First-principles data

PBE0 gives In$_5$AlSb$_6$ in No. 25 (remark: doubtful: the step to a band edge, which was taken from another method's bands, may not hold here) a computed largest spacing between adjacent energy levels near the Fermi level of 1.348 eV and a computed energy gap between occupied and unoccupied states of 1.348 eV.

HSE06 hybrid DFT predicts that 3C-silicon carbide in No. 216 has a computed minimum direct band gap of 5.733 eV. Experiment gives it a smallest direct gap of 6.0 eV (3C, 298 K).